VCu5Au6 (space group Immm) by r2SCAN → electric field gradient asymmetry η at the vanadium nucleus 0.63